Calculated properties

HSE06 gives interstitial O near the interface of SiO2 on Si3N4 (1.4 Å into the amorphous Si3N4 from interface 2, bonded to 2 Si at charge +2, bonded to 2 Si at charge -2) (remark: one site in one model; a metastable level; the glass itself may hold the carrier; its depth differs with its charge; this method missed its lab check) an E(-1/-2) − E$_V$, with E$_V$ of amorphous Si$_3$N$_4$ of 0.68 eV, an E$_c$ − E(-1/-2), amorphous Si$_3$N$_4$ of 3.76 eV, an E(-1/-2) − E$_V$, with E$_V$ of amorphous SiO$_2$ of 3.01 eV and an E$_c$ − E(-1/-2), amorphous SiO$_2$ of 4.46 eV.